DFT results

Within r²SCAN+rVV10, calcium lanthanum indium silicide (Ca₂LaInSi) (space group I4mm) (-1% biaxial strain in the (001) plane) is found to have a density of states within about 0.2 eV of the Fermi level of 0.927 states/eV per atom.
Within AM05, In4NAs3 (space group Pmm2) (-0.75% biaxial strain in the (001) plane) is found to have a density of states within about 0.2 eV of the Fermi level of 0.045 states/eV per atom.
Within SCAN, TiNiCu2 (space group P21/m) is found to have a density of states within about 0.2 eV of the Fermi level of 0.584 states/eV per atom.
Rh5Pd (space group P-3m1) was studied in DFT-PBEsol, where its density of states within about 0.2 eV of the Fermi level equals 1.411 states/eV per atom.
the La-Ir-In compound LaIr₂In₂ (space group I4/mmm) was studied in DFT-r2SCAN, where its density of states within about 0.2 eV of the Fermi level equals 0.498 states/eV per atom, its shear modulus (Hill average) equals 18.97 GPa, its Young's modulus (Hill average) equals 53.86 GPa, its elastic constant C11 equals 134.0 GPa, its elastic constant C12 equals 103.3 GPa and its elastic constant C13 equals 89.96 GPa.
TiCoNi (space group I4mm) (at 7.5 GPa) was studied in DFT-r2SCAN, where its density of states within about 0.2 eV of the Fermi level equals 0.700 states/eV per atom, its mean Fermi velocity equals 2.134 10⁵ m/s, its spin polarisation near the Fermi level equals -5.45 % and its largest spin moment on one atom equals 1.429 μB.
strontium copper titanium selenide (Sr₂Cu₂TiSe₅) (space group C2/m) was studied in WC, where its density of states within about 0.2 eV of the Fermi level equals 0.232 states/eV per atom.
Within DFT-HSE06, the Y-Ni-Cd compound YNi₄Cd (space group F4̄3m) (+1% biaxial strain in the (001) plane) is found to have a density of states within about 0.2 eV of the Fermi level of 0.364 states/eV per atom.
Within r²SCAN+SOC, calcium mercury arsenide (Ca₃Hg₂As₄) (space group C2/m) is found to have a density of states within about 0.2 eV of the Fermi level of 0.071 states/eV per atom.
W2N3 (space group P63/mmc) (at 4.5 GPa) was studied in vdW-DF3-opt1, where its density of states within about 0.2 eV of the Fermi level equals 0.394 states/eV per atom.
Within DFT-r2SCAN, the Ru-Mn compound Ru₅Mn₃ (space group I4/mmm) (remark: not the ground state; doubtful) is found to have a density of states within about 0.2 eV of the Fermi level of 0.951 states/eV per atom, a spin polarisation near the Fermi level of 8.61 %, a shear modulus (Hill average) of 80.22 GPa, a Young's modulus (Hill average) of 211.3 GPa, an elastic constant C11 of 281.9 GPa and an elastic constant C12 of 128.4 GPa.
TaMo2B2 (space group P4/mbm) was studied in DFT-r2SCAN, where its density of states within about 0.2 eV of the Fermi level equals 0.448 states/eV per atom.
FeRhNi2 (space group P4/mmm) was studied in DFT-r2SCAN, where its density of states within about 0.2 eV of the Fermi level equals 0.520 states/eV per atom, its mean Fermi velocity equals 4.248 10⁵ m/s, its spin polarisation near the Fermi level equals -32.38 %, its shear modulus (Hill average) equals 100.5 GPa, its Young's modulus (Hill average) equals 261.3 GPa and its elastic constant C11 equals 292.5 GPa.
the Fe-Pd compound FePd₇ (space group Fm3̄m) (+1.5% biaxial strain in the (110) plane) was studied in DFT (LDA), where its density of states within about 0.2 eV of the Fermi level equals 1.349 states/eV per atom, its spin polarisation near the Fermi level equals -27.19 %, its largest spin moment on one atom equals 3.296 μB, its magnetocrystalline anisotropy (positive for an easy axis) equals -0.003 meV/atom, its magnetocrystalline anisotropy per volume (positive for an easy axis) equals -0.031 MJ/m³ and its orbital moment of the most magnetic element equals 0.074 μB.
the V-Fe compound VFe₅ (space group Cmmm) was studied in DFT-PBEsol (remark: doubtful), where its density of states within about 0.2 eV of the Fermi level equals 0.716 states/eV per atom, its spin polarisation near the Fermi level equals 12.86 % and its largest spin moment on one atom equals 2.148 μB.
PbNiBiF (space group P4/nmm) (-0.75% uniaxial strain along [001]) was studied in DFT-r2SCAN (remark: doubtful: the k-mesh, or the interpolation on it, may be too coarse), where its density of states within about 0.2 eV of the Fermi level equals 0.613 states/eV per atom.